Simulation summary

## CdZn3O4 (Pmn21)
DFT (r2SCAN) results
highest mode slope: 5.3 cm-1/GPa
highest mode Gruneisen parameter: 1.34
least Gruneisen parameter of modes from 50 cm-1: -2.5
bulk modulus: 138 GPa

## KYGeS4 (P21)
r2SCAN+rVV10 and r2SCAN results
elastic constant (C11): 81.5 GPa
elastic constant (C12): 15.4 GPa
elastic constant (C13): 13.3 GPa
elastic constant (C22): 75.2 GPa
elastic constant (C23): 10.2 GPa
elastic constant (C33): 43.0 GPa

## Ba2SrBN3 (P4/mmm)
DFT (r2SCAN) results
theoretical least direct gap: 1.26 eV

## open-framework Si (Si24) (Cmcm), at 300 K
DFT (r2SCAN) results
median free path (heat carriers): 310 nm
median speed (heat carriers): 4.5 km/s
median lifetime (heat carriers): 69 ps